Calculated properties

SG4 run on intermetallic Ta2NbW13 [Amm2] (remark: doubtful: it includes the strain energy of another functional's geometry) finished: energy relative to the composition-weighted average of Ta3W13 and Nb3W13 in their Amm2 forms = -1.858 meV/atom